Calculated properties

When an O atom (neighbours In at 2.05 Å (which has 5 O), In at 2.10 Å (5 O), In at 2.11 Å (6 O)) in a-InGaZnO (In:Ga:Zn = 4:2:3) (pristine, quenched model 2) is calculated with r²SCAN (remark: not checked against measurements; a learned potential made the glass), the O 1s binding energy shift without final-state effects, relative to the O average in the defect-free film is -0.28 eV.
When an O atom (bonded to 3 Ga; 3.43 Å from the defect) at an O vacancy (charge 0; the missing O was bonded to 2 Ga; nearest metals Ga at 1.3 Å, Ga at 1.6 Å, Ga at 3.0 Å, Ga at 3.5 Å and Ga at 3.7 Å) in a-Ga2O3 is calculated with r²SCAN (remark: not checked against measurements; a learned potential made the glass; includes a lasting rearrangement of the glass; with the core hole its sign may differ), the O 1s binding energy shift without final-state effects, relative to the O average in the defect-free film is -0.42 eV and the defect-induced initial-state shift in the O 1s binding energy of the same atom is -0.09 eV.
We ran r²SCAN on an O atom (bonded to 2 Ga and 2 Zn; 3.24 Å from the defect) at an O vacancy (charge +2; the missing O was bonded to 1 In, 1 Ga and 2 Zn; nearest metals Ga at 2.0 Å, Zn at 2.1 Å, Zn at 2.6 Å, In at 2.7 Å and Zn at 3.2 Å) in a-InGaZnO (In:Ga:Zn = 1:1:4) (remark: not checked against measurements; a learned potential made the glass; includes a lasting rearrangement of the glass; without the cell's charged background, about 0.2 eV higher per unit of positive charge; with the core hole its sign may differ) and found that its O 1s binding energy shift without final-state effects, relative to the O average in the defect-free film is 1.21 eV and its defect-induced initial-state shift in the O 1s binding energy of the same atom is -0.09 eV.
When an O atom (bonded to 3 In and 1 Zn; 2.62 Å from the defect) at interstitial H (charge -1; as H on metal; nearest metals In at 1.8 Å, Zn at 1.9 Å, In at 2.5 Å, In at 2.8 Å and Zn at 2.8 Å) in amorphous In-Zn oxide (In:Zn = 1:1) is calculated with r²SCAN (remark: not checked against measurements; a learned potential made the glass; usually not the lowest form at this charge; without the cell's charged background, about 0.2 eV higher per unit of positive charge; with the core hole its sign may differ), the O 1s binding energy shift without final-state effects, relative to the O average in the defect-free film is 0.14 eV and the defect-induced initial-state shift in the O 1s binding energy of the same atom is -0.17 eV.
When an O atom (bonded to 1 In, 1 Ga and 1 Zn; to 2 In, 1 Ga and 1 Zn without the defect; 2.50 Å from the defect) at an O vacancy (charge +2; the missing O was bonded to 1 In, 1 Ga and 2 Zn; nearest metals Zn at 1.8 Å, Zn at 1.8 Å, Ga at 2.7 Å, In at 3.0 Å and Zn at 3.0 Å) in amorphous InGaZnO4 generated with a cooling rate of 3 K/ps is calculated with r²SCAN (remark: not checked against measurements; a learned potential made the glass; includes a lasting rearrangement of the glass; without the cell's charged background, about 0.2 eV higher per unit of positive charge; with the core hole its sign may differ), the O 1s binding energy shift without final-state effects, relative to the O average in the defect-free film is 0.25 eV and the defect-induced initial-state shift in the O 1s binding energy of the same atom is 0.21 eV.
When an O atom (bonded to 3 In and 1 Zn; 2.55 Å from the defect) at interstitial H (charge +1; as a hydroxyl; nearest metals In at 2.5 Å, In at 2.7 Å, In at 2.7 Å, In at 2.9 Å and Ga at 2.9 Å) in a-InGaZnO (In:Ga:Zn = 3:2:1) is calculated with r²SCAN (remark: not checked against measurements; a learned potential made the glass; without the cell's charged background, about 0.2 eV higher per unit of positive charge; with the core hole its sign may differ), the O 1s binding energy shift without final-state effects, relative to the O average in the defect-free film is -0.08 eV and the defect-induced initial-state shift in the O 1s binding energy of the same atom is 0.01 eV.
When an O atom (bonded to 2 In and 1 Zn; 3.51 Å from the defect) at interstitial H (charge +1; as a hydroxyl; nearest metals Ga at 2.3 Å, Zn at 2.4 Å, Ga at 2.5 Å, Zn at 2.7 Å and Ga at 2.9 Å) in a-InGaZnO (In:Ga:Zn = 1:2:1) is calculated with r²SCAN (remark: not checked against measurements; a learned potential made the glass; without the cell's charged background, about 0.2 eV higher per unit of positive charge; with the core hole its sign may differ), the O 1s binding energy shift without final-state effects, relative to the O average in the defect-free film is -0.23 eV and the defect-induced initial-state shift in the O 1s binding energy of the same atom is 0.04 eV.
We ran r²SCAN on an O atom (bonded to 1 In and 2 Ga; to 2 In and 2 Ga without the defect; 2.76 Å from the defect) at interstitial H (charge +1; as a hydroxyl; nearest metals Ga at 2.3 Å, Ga at 2.4 Å, Ga at 2.5 Å, In at 3.1 Å and In at 3.2 Å) in amorphous In-Ga oxide (In:Ga = 1:5) (remark: not checked against measurements; a learned potential made the glass; without the cell's charged background, about 0.2 eV higher per unit of positive charge; with the core hole its sign may differ) and found that its O 1s binding energy shift without final-state effects, relative to the O average in the defect-free film is 0.11 eV and its defect-induced initial-state shift in the O 1s binding energy of the same atom is 0.08 eV.
When an O atom (bonded to 1 In and 3 Zn; 2.88 Å from the defect) at interstitial H (charge -1; as H on metal; nearest metals Zn at 1.6 Å, In at 2.3 Å, In at 2.5 Å, Zn at 2.8 Å and In at 3.1 Å) in amorphous indium zinc oxide with an atomic In:Zn ratio of 1:2 is calculated with r²SCAN (remark: not checked against measurements; a learned potential made the glass; the structure isn't a minimum in HSE06; usually not the lowest form at this charge; includes a lasting rearrangement of the glass; without the cell's charged background, about 0.2 eV higher per unit of positive charge; with the core hole its sign may differ), the O 1s binding energy shift without final-state effects, relative to the O average in the defect-free film is 0.06 eV and the defect-induced initial-state shift in the O 1s binding energy of the same atom is 0.02 eV.
We ran r²SCAN on an O atom (bonded to 3 In and 1 Ga; to 2 In, 1 Ga and 1 Zn without the defect; 3.68 Å from the defect) at an O vacancy (charge +2; the missing O was bonded to 2 In and 1 Ga; nearest metals In at 2.0 Å, In at 2.2 Å, Ga at 2.3 Å, In at 3.6 Å and Zn at 3.8 Å) in a-InGaZnO (In:Ga:Zn = 10:1:1) (remark: not checked against measurements; a learned potential made the glass; includes a lasting rearrangement of the glass; without the cell's charged background, about 0.2 eV higher per unit of positive charge; with the core hole its sign may differ) and found that its O 1s binding energy shift without final-state effects, relative to the O average in the defect-free film is 0.00 eV and its defect-induced initial-state shift in the O 1s binding energy of the same atom is 0.06 eV.
We ran r²SCAN on an O atom (neighbours Zn at 1.96 Å (which has 4 O), In at 2.09 Å (6 O), In at 2.10 Å (6 O)) in a-InGaZnO (In:Ga:Zn = 2:1:1) (pristine, quenched model 2) (remark: not checked against measurements; a learned potential made the glass) and found that its O 1s binding energy shift without final-state effects, relative to the O average in the defect-free film is -0.47 eV.
When an O atom (bonded to 2 In and 1 Ga; 3.24 Å from the defect) at an O vacancy holding two H (charge 0; as two H on metals; the missing O was bonded to 1 In and 2 Ga; nearest metals Ga at 1.8 Å, In at 2.1 Å, Ga at 2.5 Å, Zn at 3.3 Å and Ga at 3.4 Å) in amorphous In-Ga-Zn oxide (In:Ga:Zn = 2:3:1) is calculated with r²SCAN (remark: not checked against measurements; a learned potential made the glass; with the core hole its sign may differ), the O 1s binding energy shift without final-state effects, relative to the O average in the defect-free film is 0.02 eV and the defect-induced initial-state shift in the O 1s binding energy of the same atom is 0.02 eV.
We ran r²SCAN on an O atom (of a hydroxyl; neighbours Zn at 1.97 Å (which has 4 O), Zn at 2.17 Å (5 O), Zn at 2.37 Å (5 O); H at 0.985 Å; 0.98 Å from the defect) at interstitial H (charge -1; as a hydroxyl; nearest metals Zn at 2.3 Å, Zn at 2.4 Å, Zn at 2.5 Å, Zn at 2.7 Å and Zn at 2.9 Å) in amorphous indium zinc oxide with an atomic In:Zn ratio of 1:3 (remark: not checked against measurements; a learned potential made the glass; it may ionize in a larger cell; metals trap two of the electrons, and in HSE06 such forms are almost never as stable as charge +1; includes a lasting rearrangement of the glass; without the cell's charged background, about 0.2 eV higher per unit of positive charge; with the core hole its sign may differ) and found that its O 1s binding energy shift without final-state effects, relative to the O average in the defect-free film is -0.35 eV and its defect-induced initial-state shift in the O 1s binding energy of the same atom is -0.13 eV.
We ran r²SCAN on an O atom (of a hydroxyl; neighbours Ga at 2.08 Å (which has 5 O), In at 2.23 Å (6 O), In at 2.33 Å (5 O); H at 0.973 Å; 0.97 Å from the defect) at interstitial H (charge +1; as a hydroxyl; nearest metals Ga at 2.5 Å, In at 2.7 Å, Ga at 2.8 Å, Zn at 2.8 Å and In at 2.9 Å) in a-InGaZnO (In:Ga:Zn = 2:2:1) (remark: not checked against measurements; a learned potential made the glass; without the cell's charged background, about 0.2 eV higher per unit of positive charge; with the core hole its sign may differ) and found that its O 1s binding energy shift without final-state effects, relative to the O average in the defect-free film is 0.90 eV and its defect-induced initial-state shift in the O 1s binding energy of the same atom is 1.09 eV.
We ran r²SCAN on an O atom (bonded to 2 In, 1 Ga and 1 Zn; 3.26 Å from the defect) at an O vacancy (charge +2; the missing O was bonded to 1 In and 3 Zn; nearest metals Zn at 2.0 Å, In at 2.3 Å, Zn at 2.4 Å, Zn at 2.5 Å and In at 3.6 Å) in a-InGaZnO (In:Ga:Zn = 5:1:6) (remark: not checked against measurements; a learned potential made the glass; without the cell's charged background, about 0.2 eV higher per unit of positive charge; with the core hole its sign may differ) and found that its O 1s binding energy shift without final-state effects, relative to the O average in the defect-free film is 0.46 eV and its defect-induced initial-state shift in the O 1s binding energy of the same atom is 0.27 eV.
When an O atom (bonded to 1 In, 1 Ga and 1 Zn; 2.75 Å from the defect) at interstitial H (charge -1; as H on metal; nearest metals Ga at 1.6 Å, In at 2.4 Å, Zn at 2.9 Å, Ga at 2.9 Å and Ga at 3.0 Å) in a-InGaZnO (In:Ga:Zn = 1:3:6) is calculated with r²SCAN (remark: not checked against measurements; a learned potential made the glass; usually not the lowest form at this charge; without the cell's charged background, about 0.2 eV higher per unit of positive charge; with the core hole its sign may differ), the O 1s binding energy shift without final-state effects, relative to the O average in the defect-free film is -0.27 eV and the defect-induced initial-state shift in the O 1s binding energy of the same atom is -0.01 eV.
When an O atom (neighbours Ga at 1.85 Å (which has 4 O), In at 2.14 Å (4 O), Zn at 2.14 Å (4 O), Zn at 2.16 Å (5 O); 2.4 Å from the defect) at an O vacancy (charge +2; the missing O was bonded to 1 In, 1 Ga and 2 Zn; nearest metals In at 2.4 Å, Zn at 2.5 Å, Zn at 2.8 Å, Ga at 3.0 Å and Ga at 3.3 Å) in a-InGaZnO (In:Ga:Zn = 1:3:2) is calculated with r²SCAN (remark: not checked against measurements; a learned potential made the glass; without the cell's charged background, about 0.2 eV higher per unit of positive charge; with the core hole its sign may differ), the O 1s binding energy shift without final-state effects, relative to the O average in the defect-free film is 0.61 eV and the defect-induced initial-state shift in the O 1s binding energy of the same atom is 0.65 eV.
We ran r²SCAN on an O atom (bonded to 3 In; 3.15 Å from the defect) at an O vacancy (charge 0; the missing O was bonded to 2 In and 1 Ga; nearest metals In at 1.7 Å, In at 1.7 Å, Ga at 2.6 Å, Ga at 3.1 Å and Ga at 3.3 Å) in amorphous indium gallium oxide with an atomic In:Ga ratio of 2:1 (remark: not checked against measurements; a learned potential made the glass; it may ionize in a larger cell; with the core hole its sign may differ) and found that its O 1s binding energy shift without final-state effects, relative to the O average in the defect-free film is -0.66 eV and its defect-induced initial-state shift in the O 1s binding energy of the same atom is -0.06 eV.
We ran r²SCAN on an O atom (bonded to 4 Zn; 3.24 Å from the defect) at an O vacancy (charge 0; the missing O was bonded to 1 Ga and 3 Zn; nearest metals Zn at 1.5 Å, Ga at 1.7 Å, Zn at 2.0 Å, Zn at 3.1 Å and Zn at 3.2 Å) in amorphous gallium zinc oxide with an atomic Ga:Zn ratio of 1:2 (remark: not checked against measurements; a learned potential made the glass; with the core hole its sign may differ) and found that its O 1s binding energy shift without final-state effects, relative to the O average in the defect-free film is -0.21 eV and its defect-induced initial-state shift in the O 1s binding energy of the same atom is -0.04 eV.
When an O atom (bonded to 3 In; 3.24 Å from the defect) at an O vacancy (charge +2; the missing O was bonded to 3 In and 1 Zn; nearest metals In at 2.3 Å, In at 2.7 Å, Zn at 2.7 Å, In at 2.8 Å and In at 3.4 Å) in a-InGaZnO (In:Ga:Zn = 5:1:3) is calculated with r²SCAN (remark: not checked against measurements; a learned potential made the glass; includes a lasting rearrangement of the glass; without the cell's charged background, about 0.2 eV higher per unit of positive charge; with the core hole its sign may differ), the O 1s binding energy shift without final-state effects, relative to the O average in the defect-free film is -0.42 eV and the defect-induced initial-state shift in the O 1s binding energy of the same atom is -0.06 eV.
When an O atom (bonded to 2 In, 1 Ga and 1 Zn; 2.53 Å from the defect) at an O vacancy holding one H (charge +1; as H on metal; the missing O was bonded to 1 In and 2 Ga; nearest metals Ga at 2.1 Å, Ga at 2.4 Å, In at 2.7 Å, Zn at 3.2 Å and Zn at 3.2 Å) in amorphous In-Ga-Zn oxide (In:Ga:Zn = 2:1:2) is calculated with r²SCAN (remark: not checked against measurements; a learned potential made the glass; without the cell's charged background, about 0.2 eV higher per unit of positive charge; with the core hole its sign may differ), the O 1s binding energy shift without final-state effects, relative to the O average in the defect-free film is -0.08 eV and the defect-induced initial-state shift in the O 1s binding energy of the same atom is 0.28 eV.
When an O atom (bonded to 4 In; 2.99 Å from the defect) at an O vacancy (charge 0; the missing O was bonded to 3 In; nearest metals In at 1.7 Å, In at 2.0 Å, In at 2.6 Å, In at 3.8 Å and In at 3.8 Å) in amorphous In2O3 is calculated with r²SCAN (remark: not checked against measurements; a learned potential made the glass; it may ionize in a larger cell; with the core hole its sign may differ), the O 1s binding energy shift without final-state effects, relative to the O average in the defect-free film is 0.70 eV and the defect-induced initial-state shift in the O 1s binding energy of the same atom is 0.04 eV.
We ran r²SCAN on an O atom (bonded to 3 In and 1 Ga; 2.91 Å from the defect) (the higher in shift of 2 such) at an O vacancy holding one H (charge +1; as H on metal; the missing O was bonded to 3 In and 1 Ga; nearest metals In at 2.0 Å, In at 2.2 Å, In at 2.3 Å, Ga at 2.9 Å and In at 3.7 Å) in amorphous indium gallium oxide with an atomic In:Ga ratio of 3:1 (remark: not checked against measurements; a learned potential made the glass; without the cell's charged background, about 0.2 eV higher per unit of positive charge; with the core hole its sign may differ) and found that its O 1s binding energy shift without final-state effects, relative to the O average in the defect-free film is 0.09 eV and its defect-induced initial-state shift in the O 1s binding energy of the same atom is -0.12 eV.
We ran r²SCAN on an O atom (bonded to 3 Ga; 2.68 Å from the defect) at an O vacancy holding one H (charge -1; as H on metal; the missing O was bonded to 3 Ga; nearest metals Ga at 1.4 Å, Ga at 1.6 Å, Ga at 2.2 Å, Ga at 3.4 Å and Zn at 3.4 Å) in amorphous gallium zinc oxide with an atomic Ga:Zn ratio of 2:1 (remark: not checked against measurements; a learned potential made the glass; metals trap two of the electrons, and in HSE06 such forms are almost never as stable as charge +1; without the cell's charged background, about 0.2 eV higher per unit of positive charge; with the core hole its sign may differ) and found that its O 1s binding energy shift without final-state effects, relative to the O average in the defect-free film is -0.20 eV and its defect-induced initial-state shift in the O 1s binding energy of the same atom is -0.18 eV.